Crystal & Space group & Theory & Remark & Result \\
\hline
P4/mbm V3B2(100) on R-3c InF3(01-12) & - & r2SCAN+rVV10 with HSE06 band edges & this method failed a lab check: a barrier's change between two metals on one substrate & electron barrier -0.104 eV; hole barrier 6.54 eV \\
Pna21 ZnGeN2(010) on Pmc21 InGaN2(010) [wurtzite (10-10)] & - & r2SCAN+rVV10 with HSE06 band edges & - & valence offset (film less substrate) 0.0412 eV; conduction offset (film less substrate) 1.71 eV \\
Fe6Be2N & Fm-3m, no. 225 & DFT (r2SCAN) & - & shear modulus 63 GPa; Young's modulus 167 GPa \\
cubic YNiBi(110) covered by α-CaF2(110) & - & r2SCAN+rVV10 with HSE06 band edges & - & valence offset (film less substrate) -6.86 eV; conduction offset (film less substrate) 2.41 eV \\